Computed values

Compound, Space group, Method, Remark, Alloy formation enthalpy from the Pmmm parent compounds PbCdSn2Se4 and PbCdSn2Te4 [meV per atom]
PbCdSn2Te3Se, Pmmm, HSE06, doubtful: the cell and its end members may not have kept one structure, 12.93
PbCdSn2Te2Se2, Pmmm, HSE06, doubtful: the cell and its end members may not have kept one structure, 41.03